DFT results

monoclinic Zr₂TiSi₃O₁₂ [#3] | LDA | E_f -3.19 eV/atom
monoclinic TiTa₂Nb₂N₅ [#12] | MACE-MPA-0 (machine-learned potential) | E_f -1.14 eV/atom
monoclinic Ti₅MoN₆ [#12] | BLYP (remark: doubtful: it includes the strain energy of another functional's geometry) | E_f -1.63 eV/atom
tetragonal ordered Mg₀.₅Zn₀.₅F₂ [#109] | PBEsol | E_f -2.93 eV/atom